MACE-MPA-0 (machine-learned potential) predicts that K₂SbNbO₆ (space group Pmm2) has a ΔEf of -2.13 eV per atom.